Simulation summary

Q: What does r2SCAN give for BaLaFe$_2$O$_6$ [P4/mmm, tetragonal]?
A: The heat of formation is -2.51 eV atom⁻¹.